Simulation summary

La2Sn2O7 (lanthanum stannate) (Fd-3m, #227), temperature: 300 / Boltzmann equation in PET-MAD, on a structure that the potential relaxed and DFT didn't / average phonon thermal conductivity at 300 K from Boltzmann transport with an ML potential: 5.99 W/(m K) / highest principal lattice thermal conductivity at 300 K from the Peierls–Boltzmann equation with a machine-learned force field: 5.99 W/(m K) / MLIP-BTE phonon thermal conductivity at 300 K, minimised over all directions: 5.99 W/(m K) / κL,max/κL,min at 300 K (MLIP, BTE): 1.00 / average lattice thermal conductivity without isotope scattering at 300 K from the Boltzmann transport equation with a machine-learned interatomic potential: 6.01 W/(m K) / average phonon linewidth-to-frequency ratio at 300 K from the Boltzmann transport equation with a machine-learned interatomic potential: 2.19 %